Calculated properties

Task: estimate the ωB97M-V/SMD//B3LYP-D4 with no outer waters result for the uncharged aqueous species [WOCl2(OH)(H2O)2] (distorted octahedron, spin multiplicity 2).
Answer: atomic spin population of tungsten 0.95